rev-vdW-DF2//r2SCAN+rVV10 gives the removal of one surface atom as GeO(g) on Ge(110)–H (one H per surface Ge) after uptake of 1.5 O per nm² (cell area 1.36 nm²) (remark: not checked against measurements; an upper bound) a ΔE_rem (minimum over sites found, any ligands supplied by the surface) of 3.04 eV.
ωB97X-D3(BJ) predicts that the product complex of the gas-phase protolysis Rh(CH2CHCHCH2)Cp + CH3SH → Rh(CH2CHCHCH2)(CH3S) + CpH (calculated as a singlet) has a r(Rh–C) of the scissile bond of 2.14 Å, a Rh-C Mayer bond order (bond broken by the reaction) of 2.24, a r(H–S) of the scissile bond of 2.62 Å, a H-S Mayer bond order (bond broken by the reaction) of 0.00, a Rh–S distance (bond formed in the reaction) of 2.39 Å and a Mayer bond order of the Rh–S bond formed in the reaction of 0.84.
a mean-field microkinetic model on r2SCAN+rVV10//rev-vdW-DF2 (worse than guessing on published processes) predicts that thermal ALD of RuAl on Al/Ru-terminated RuAl(110) from Ru(chd)(CO)3, then Al(CH3CH(CH2)CH3)3 (doses: 10 Pa for 2 s then 100 Pa for 10 s, with 5 s purges, chd: 1,3-cyclohexadiene) (remark: this model missed its lab check; growth from the precursor alone may be false; the model has no sink for the precursor's carbon, so any that stays limits growth; the slab's lower magnetic state isn't used; no growth of RuAl, with solid Al2O3 favoured; that may be false, as this functional puts deposition too far uphill) has a net Al growth per cycle at 100 °C of 0.0090 atoms/nm² and a net Ru growth per cycle at 100 °C of 0.00 atoms/nm².
r2SCAN ΔSCF gives an O atom (of a hydroxyl; neighbours Ga at 1.90 Å (which has 5 O), In at 2.08 Å (5 O); H at 0.987 Å; 0.99 Å from the defect) at interstitial H (charge +1; as a hydroxyl; nearest metals Ga at 2.5 Å, In at 2.7 Å, In at 2.8 Å, Ga at 3.1 Å and In at 3.1 Å) in a-InGaO (In:Ga = 2:1) (remark: a learned potential made the glass; includes a lasting rearrangement of the glass; without the cell's charged background, about 0.2 eV higher per unit of positive charge) an O 1s XPS binding energy shift vs. the mean over O atoms in the defect-free film of 1.82 eV.
r2SCAN+rVV10 on rev-vdW-DF2 geometries gives an ordered monolayer of the carboxylic acid C11H5F17O2 (R-COOH → RCOO* + ½ H2, R = 1H,1H,2H,2H-perfluorodecyl) on bare Rh(111) (2.68 molecules per nm², 1 per cell) (remark: not checked against measurements) a grafting energy per molecule from the vapour onto the ungrafted surface (favourable when negative) of -1.90 eV and a bare-substrate work function of 5.24 eV.
LAK on r2SCAN geometries gives an H atom (neighbours In at 1.86 Å (which has 5 O), Ga at 2.04 Å (4 O), In at 2.11 Å (6 O); nearest O at 2.35 and 2.38 Å) at an O vacancy with one H 2.8 Å away (charge -1; as H on metal; the missing O was bonded to 3 In; the metals nearest to the vacant site are In at 1.6 Å, In at 1.8 Å, In at 2.3 Å, In at 3.2 Å and Ga at 3.6 Å) in amorphous In-Ga-Zn-O (In:Ga:Zn = 3:1:1) (remark: such values missed their lab check, which had only other elements; a learned potential made the glass; it may ionize in a larger cell; metals trap two of the electrons, and in HSE06 such forms are almost never as stable as charge +1; the sign means little, as η is near 1) a ²H quadrupole coupling constant C_Q of 0.028 MHz and an electric field gradient asymmetry parameter of 0.99.
optB88-vdW//rev-vdW-DF2 gives Pt(CH3)2(CO)(ads) on Pt(111) (remark: the same calculation in rev-vdW-DF2 missed its lab check) a formation energy relative to Pt(s), CH4(g), H2O(g) and H2(g) of 2.29 eV.
binary-encounter-Bethe (BEB) theory on G0W0 levels//ωB97X-D3(BJ) gives gaseous SiCl3(NH2) (name: aminotrichlorosilane) (remark: not checked against measurements) an electron-impact ionisation rate coefficient for Maxwellian electrons at kT = 2 eV of 2.4e-16 m³/s, an electron-impact ionisation rate coefficient for Maxwellian electrons at kT = 3 eV of 2.4e-15 m³/s, an electron-impact ionisation rate coefficient for Maxwellian electrons at kT = 5 eV of 1.8e-14 m³/s and an electron-impact ionisation rate coefficient for Maxwellian electrons at kT = 10 eV of 1e-13 m³/s.
ωB97X-D3(BJ) predicts that the gas-phase protolysis Rh(EtCp)(chd) + HCOOH → Rh(HCOO)(chd) + EtCpH (EtCpH: 1-ethylcyclopentadiene, chd: 1,3-cyclohexadiene) has a singlet TS entropy relative to isolated reactants (T = 298 K, p = 1 bar) of -173.6 J/(mol K) and a ZPVE term in the enthalpy barrier for the singlet channel with respect to infinitely separated reactants of -12.0 kJ mol⁻¹.
harmonic transition-state theory on r2SCAN+rVV10//rev-vdW-DF2 predicts that (CH3)3CNH2* → CH3C(CH2)(CH3)NH2* + H* on Mo(110) precovered with 1.8 CH2CHCHCH2/nm² (A = 1.12 nm²) (remark: the same calculation in rev-vdW-DF2 missed its lab check on clean surfaces' barriers; the layer has a lower arrangement that the search missed; any barrier to entering the layer is left out; may be too fast, as any rise to the separated fragments isn't counted) has a decadic logarithm of the reactive sticking coefficient at 300 °C in the absence of blocking by the layer of 0.0.
DFT (r2SCAN) gives an O atom (bonded to 4 Zn; 3.14 Å from the defect) at an O vacancy (charge +2; the missing O was bonded to 2 In and 2 Zn; nearest metals In at 2.2 Å, Zn at 2.5 Å, Zn at 2.5 Å, Zn at 2.9 Å and Zn at 3.2 Å) in amorphous In-Ga-Zn oxide (In:Ga:Zn = 5:1:6) (remark: not checked against measurements; a learned potential made the glass; includes a lasting rearrangement of the glass; without the cell's charged background, about 0.2 eV higher per unit of positive charge; with the core hole its sign may differ) an initial-state ΔBE(O 1s) vs. the O mean in the defect-free film of -0.20 eV and a change in the atom's initial-state O 1s binding energy on introducing the defect of 0.19 eV.
ωB97X-D3(BJ) gives the gas-phase proton-transfer reaction GeH4 + CH3SH → GeH3SCH3 + H2 a d(Ge-H) for the reacting bond of reactant 1 of 1.53 Å, a Mayer bond order (MBO) of the reactive Ge–H bond in the first reactant of 0.96, a net charge on the Ge atom in reactant 1 by Hirshfeld partitioning of 0.24 e, a length of the hydrogen–sulfur bond that reacts in the second reactant of 1.34 Å and a Mayer bond order of the reacting H-S bond in the second reactant of 0.98.
DFT (r2SCAN) predicts that a free-standing 0.64 nm diameter [100] nanowire of Ni2Si [Pnma] (15 atoms per repeat, as Ni10Si5) (remark: not checked against measurements; partly reconstructed from the ideal cut; magnetic here, unlike the bulk, perhaps spuriously) has an energy per atom relative to the bulk crystal at 0 K of 1.044 eV per atom and a surface excess energy based on nominal area at 0 K of 2.52 J/m^2.
DFT (r2SCAN) predicts that an O atom (bonded to 1 In, 1 Ga and 1 Zn; 3.29 Å from the defect) at an O vacancy with one H 3.6 Å away (charge -1; as H on metal; the missing O was bonded to 2 In, 1 Ga and 1 Zn; the metals nearest to the vacant site are Zn at 1.8 Å, In at 1.8 Å, Zn at 2.5 Å, In at 2.7 Å and In at 3.5 Å) in amorphous In-Ga-Zn-O (In:Ga:Zn = 4:1:1) (remark: such values missed their lab check; a learned potential made the glass; it may ionize in a larger cell; metals trap two of the electrons, and in HSE06 such forms are almost never as stable as charge +1) has a ¹⁷O quadrupole coupling constant (C_Q) of 5.86 MHz and an electric field gradient asymmetry parameter of 0.51.
r2SCAN+rVV10 predicts that the band of the antisymmetric N-H stretch of weakly hydrogen-bonded NH2 bonded to Hf and Si (mixed with the N-H stretch of weakly hydrogen-bonded NH bonded to two Si; one mode per cell) at the reacting site after the step N-H* + Hf(NMe2)4 → N-Hf(NMe2)3* + HNMe2 on β-phase Si3N4 (0001) surface with areal densities of 6.0 NH2/nm² and 6.0 NH/nm² (simulation cell of 1.5 nm²) (remark: such values missed their lab check in r2SCAN+rVV10; the product may have lower forms) has a harm. freq. of 3528 cm-1 and an ω_harm (D in place of H) of 2594 cm-1.
r2SCAN ΔSCF on HSE06 geometries gives a Zr atom (bonded to 6 O at 1.99 to 2.79 Å and 1 Cl at 2.50 Å; bonded to the added Cl; 1.5 Å into the orthorhombic Hf0.5Zr0.5O2 from the interface) at an O vacancy with added Cl (charge +1; 0.1 Å into the amorphous SiO2 from the interface) in a stack of o-Hf0.5Zr0.5O2(100) on a-SiO2 (remark: atoms' shifts narrowly missed their lab check; one small model of the interface; the alloy is an ordered stand-in) a ΔEB(Zr 3d) relative to the mean defect-free o-Hf0.5Zr0.5O2 line of 0.36 eV.